Simulation summary

When hexagonal Ti(0001)/ε-GaSe(0001) is calculated with r2SCAN+rVV10 (remark: this method failed a lab check: work of separation), the work of separation is 2.04 J/m².

We ran r2SCAN+rVV10 on the ZrSiS–ML MoSSe (Se side down) interface and found that its unrelaxed work of separation is 0.297 J/m², its spacing is 3.376 Å, its work function of the contact is 4.866 eV and its change of vacuum level on adding the sheet is 0.775 eV.

When Ta(110) on Al2O3(100) (β-gallia structure) is calculated with r2SCAN+rVV10 with HSE06 band edges, the electron barrier is 2.12 eV.

When tetragonal Mo2B(101) on a tetragonal Ba4As2O(110) substrate is calculated with r2SCAN+rVV10 with HSE06 band edges (remark: this method failed a lab check: a barrier's change between two metals on one substrate), the electron barrier is 0.26 eV and the hole barrier is 0.88 eV.